Computed values

ε-Ti2N (space group P42/mnm), O substituting for N, 1 in 8 / r²SCAN / substitution energy: -1.5 eV
β-PbO2 (space group P42/mnm), Br substituting for O, 1 in 16 / HSE06 (remark: doubtful: it includes the strain energy of another functional's geometry) / substitution energy: 1.7 eV